Simulation summary

r2SCAN on r2SCAN+rVV10 geometries predicts that a surface Rh atom (bonded to H and 9 Rh, and to B of the adsorbate; 0.1 Å above the adsorbate-free surface's top heavy atom; one of 2 alike) beside reacted B2H6 (split into B2H5 (on Rh) and H (on Rh)) on clean Rh(111) (surface coverage 1.01 nm⁻²) (remark: other products may be lower) has a ground-state QTAIM charge of Rh of -0.01 e and a Q_Bader of Rh (final state, incl. core-hole charge) of -0.13 e.